Computed values

## Hf2Te6Ti (R-3, rhombohedral), neutral antisite Te on the Ti sublattice (TeTi), supercell of 36 atoms
r²SCAN+D3(BJ) results
mean outward relaxation of the nearest neighbours around the defect: 0.155 Å
largest displacement of a host atom: 0.169 Å

## Hf2Si4Ti3 (P2_1/c, monoclinic), Al-for-Si substitution (AlSi) (next to 3 Hf, 1 Si and 5 Ti), Al doping level: 12.5%
DFT-r2SCAN results
lattice parameter a: 6.797 Å
length of lattice vector b: 6.826 Å
unit-cell parameter c: 6.627 Å
average distance from the dopant site to its 9 nearest neighbors: 2.687 Å
relative change in volume per atom: 1.448 %